Crystal & Space group & Theory & Ionization energy [eV] & expt. \\
\hline
(110) zinc-blende GaAs surface & F$\bar{4}$3m & DFT-r2SCAN & 5.15 & ionisation energy = 5.5 eV (zinc blende, single crystal, (110) face, cleaved in UHV) \\
(0001) 2H-TaTe$_2$ surface & - & r2SCAN+rVV10 & 5.18 & - \\